1. monoclinic HfO2 (space group P21/c), interstitial Ta, charge 0, spin 1/2, about C1 symmetry, nucleus: Hf with 7 O at 2.07 to 2.30 Å and 1 Ta at 2.60 Å, 2.6 Å from the atom with the most spin: DD-PBE0 on HSE06 geometries (remark: hardly checked against measurements for such a metal; the orbital term is left out, and may be large; the isotropic part lacks core polarization) isotropic hyperfine coupling constant of ¹⁷⁷Hf -7.58 MHz, ¹⁷⁷Hf anisotropic hyperfine parameter b (A∥ = a + 2b) 3.77 MHz